When Sc4FeIn3 in #123 is calculated with r2SCAN, the plasma frequency is 3.17 eV, the rms Fermi velocity is 3.78 ×10⁵ m/s, the resistivity times mean free path is 21.1 ×10⁻¹⁶ Ω m², the lowest plasma frequency is 0.81 eV, the highest plasma frequency is 3.84 eV and the resistivity times mean free path along best axis is 14.6 ×10⁻¹⁶ Ω m².